First-principles data

## bare Co(0001), surface Co atom (bonded to 9 Co, and to Cl and W of the adsorbate; 0.1 Å above the adsorbate-free surface's top heavy atom; one of 4 alike) beside reacted WCl6 (split into Cl4W (on Co) and 2 × Cl (on Co)), coverage 1.19 per nm²
PBEsol ΔSCF on r2SCAN+rVV10 geometries results
remark: its lab check passed, but had no case like this; other products may be lower; about the mean of a spin-split line
Co 2p3/2 BE shift from the substrate signal: -0.21 eV

## uncovered (111) face of iridium, Co atom (in C2CoNO3; bonded to 2 C and N, and to 2 Ir of the surface) of reacted Co(CO)3(NO) (split into C2CoNO3 (on Ir) and CO (on Ir)), coverage 0.98 per nm²
PBEsol ΔSCF on r2SCAN+rVV10 geometries results
remark: not checked against measurements; other products may be lower; less sure for a transition metal in a compound
EB(Co 2p3/2) + φ(adsorbate-free surface) − EB(Co 2p3/2 of gaseous Co(CO)3(NO), site bonded to N and 3 C): -3.10 eV